- YCo2Si2(100) surface (space group I4/mmm, tetragonal), film thickness 7.7 Å: DFT-PBEsol surface formation energy 2.38 J/m^2
- TiPdNiAl (space group F-43m): SevenNet-l3i5 (machine-learned potential) formation energy -0.68 eV per atom
- Ta5WAu2 (space group P-4m2): r2SCAN+SOC (remark: doubtful: it includes the strain energy of another functional's geometry) mixing enthalpy with respect to Pm-3n W3Au and Pm-3n Ta3Au -4.564 meV per atom
- Zr4RuRh3 (space group Amm2): DFT-PBEsol electronic density of states near the Fermi level (within about 0.4 eV) 0.507 states/eV per atom, highest phonon frequency at q = 0 for the cell used in the calculation 234.2 1/cm
- AcAt3(0001) surface (space group P6_3/m, hexagonal), film thickness 9.8 Å: hybrid DFT (HSE06) average nearest-neighbor distance ⟨dNN⟩ 3.397 Å, vertical distance between the film's topmost and bottommost nuclei 8.172 Å, shortest interatomic distance 3.362 Å
- Sr2Ag4ZnSn3 (space group P-4m2), neutral Ag vacancy (site 3 of 3), 30-atom cell, from the pure elements: optB88-vdW (remark: doubtful: it includes the strain energy of another functional's geometry) E_form -0.17 eV
- Ir2Pt6GeSi7 (space group Pm, monoclinic), neutral Pt_{i} defect, 32-atom supercell: DFT (r2SCAN) electronic density of states near the Fermi level (within about 0.4 eV) 0.191 states/eV per atom
- Ruddlesden-Popper Ba2ZrO4 (space group I4/mmm), W substituting for Zr, 1 in 5: DFT (LDA) (remark: doubtful: the moment doesn't fit the electron count, so bands are partly filled on this k-mesh) total spin magnetic moment of the cell 1.776 Bohr magnetons, maximum atom-resolved spin moment 1.097 Bohr magnetons
- GdY3Sc4O12 (space group Pm, monoclinic): SevenNet-l3i5+D3(BJ) (machine-learned potential) B0 165 GPa
- MgLaRhGe2(100) surface (space group I-4m2, tetragonal), film thickness 6.2 Å: HSEsol electronic density of states near the Fermi level (within about 0.2 eV) 0.445 states/eV per atom
- In4Al4As3Sb5 (space group Cm, monoclinic), neutral As_{Al} defect (next to 1 As and 3 Sb), 32-atom simulation cell, with respect to the elemental phases: DFT-PBEsol E_form 1.52 eV
- Ga7N2P4As (space group Cm, monoclinic): Hartree-Fock calculated largest eigenvalue gap in the neighborhood of the Fermi level 5.290 eV, calculated occupied-unoccupied gap 5.290 eV
- Pd7SeTe8 (space group P3m1, trigonal), closely spaced dopants: hybrid DFT (HSE06) electronic density of states near the Fermi level (within about 0.4 eV) 0.459 states/eV per atom
- HfZr2(10-10) surface (space group P6/mmm, hexagonal), film thickness 4.3 Å: DFT (r2SCAN) electronic density of states near the Fermi level (within about 0.2 eV) 1.566 states/eV per atom
- Fe2TiO5 (space group C2/c), Mn substituting for Fe, 1 in 8: hybrid DFT (HSE06) substitution energy -0.16 eV
- LiZnBO3 (space group P-1), Ga substituting for B (site 2 of 2), 1 in 8: hybrid DFT (HSE06) (remark: doubtful: it includes the strain energy of another functional's geometry) substitution energy 2.76 eV
- Rh4NiZn (space group C2/m): r2SCAN+rVV10 calculated band-gap energy 0.00 eV
- WPt4Cu3 (space group I4/mmm), (100) surface, 9.7 Å film: hybrid DFT (HSE06) electronic density of states near the Fermi level (within about 0.2 eV) 0.418 states/eV per atom
- Sc3AsTe3(010) surface (space group P2_1/m, monoclinic), film thickness 3.9 Å: DFT (r2SCAN) IP 5.44 eV
- RhNiCu2(11-20) surface (space group R-3m, rhombohedral), film thickness 7.7 Å: hybrid DFT (HSE06) magnetic moment per atom 0.32 Bohr magnetons per atom
- LiSrBi (space group P4/nmm, tetragonal): hybrid DFT (HSE06) elastic stiffness constant C44 24.68 GPa, Voigt-Reuss-Hill Poisson ratio ν_VRH 0.208, longitudinal wave velocity of the polycrystalline aggregate 3.293 km/s, S-wave velocity of the polycrystalline material 1.998 km/s, Debye temperature from elastic constants 213.3 K
- Y2Pt2Ga3 (space group P-1, triclinic): PET-MAD-S 1.6 (machine-learned potential) cell volume per atom 19.0 Å^3/atom
- Ir2Al3 (space group P-3m1, trigonal), neutral Ir_{i} defect, 45-site supercell, μ_Al at the Al-rich limit: OFR2 (remark: doubtful: it includes the strain energy of another functional's geometry) E_form -0.09 eV
- La2Pt8P (space group Cm, monoclinic), neutral Pt_{La} defect, 33-atom supercell: DFT-PBEsol electronic density of states near the Fermi level (within about 0.4 eV) 0.504 states/eV per atom
- Ti4WRu3 (space group P4/mmm, tetragonal), Ta_{Ti} defect (8-fold site), 1-in-16 replacement: r2SCAN+rVV10 substitution energy 0.48 eV
- InGa2 (space group Fd-3m), Pb substituting for In, 1 in 8: hybrid DFT (HSE06) substitution energy 0.03 eV
- InMn2GaO6 (space group R3, rhombohedral), Si_{Ga} defect, 1-in-4 replacement: DFT-PBEsol total spin magnetic moment of the cell 33 Bohr magnetons, maximum atom-resolved spin moment 3.962 Bohr magnetons
- RbIF (space group I4/mmm, tetragonal): r2SCAN+SOC cell volume per atom 30.5 Å^3/atom
- Sr7CaSb2As2 (space group Immm, orthorhombic), closely spaced dopants: rev-vdW-DF2 (remark: doubtful: it includes the strain energy of another functional's geometry) energy of the pair relative to the two isolated defects -0.017 eV
- Pt4Pd3 (space group Immm), (010) surface, 7.8 Å film: DFT (LDA) electronic density of states near the Fermi level (within about 0.2 eV) 1.894 states/eV per atom
- ScRh6As4 (space group P-6m2, hexagonal), neutral V_{As} defect (6-fold site), 33-atom supercell: HSE03 (remark: doubtful: the average over energy may be far from the value at the Fermi level itself, and can even change the other way) electronic density of states near the Fermi level (within about 0.4 eV) 0.387 states/eV per atom
- Cd3ZnS4 (space group R3m), neutral Cd vacancy (site 1 of 3), 32-atom cell: hybrid DFT (HSE06) calculated largest eigenvalue gap in the neighborhood of the Fermi level 1.765 eV, calculated occupied-unoccupied gap 0.000 eV, maximum atom-resolved spin moment 0.448 Bohr magnetons